Computed values

tetragonal Rh3PtAl4 (space group P4/mmm, No. 123); r2SCAN+SOC (remark: doubtful: it includes the strain energy of another functional's geometry); formation energy per atom: -1.10 eV atom⁻¹
monoclinic MgZn2Te3(010) surface (space group Cc, No. 9), 19.8-Å-thick slab; r2SCAN; ionization energy: 5.57 eV
orthorhombic AgGa2AsSe2 (space group F222, No. 22); r2SCAN; incompressibility: 63 GPa
tetragonal La4RhPd(101) surface (space group P4/mcc, No. 124), 7.1-Å-thick slab; r2SCAN; computed electronic band gap: 0.00 eV
TaAu5 (space group C2/m), (110) surface, 8.3 Å film; PBEsol; electron work function: 5.03 eV
orthorhombic Sc6Au5Ag(010) surface (space group Cmmm, No. 65), 14.3-Å-thick slab; r2SCAN; electron work function: 3.69 eV
rutile SnO2, zirconium substituting for tin (ZrSn), Zr doping level: 12.5%; PBE0+SOC; computed maximum gap around the Fermi energy: 4.103 eV; computed E_gap (HOMO-LUMO): 4.103 eV [measured: undoped SnO2 (rutile, P42/mnm): band gap 3.5 eV]
hexagonal Ti6AuAs2(10-10) surface (space group P-62m, No. 189), 12.1-Å-thick slab; r2SCAN+D3(BJ)-ATM+SOC; electronic DOS in a window of about ±0.2 eV centered on the Fermi energy: 1.120 states/eV per atom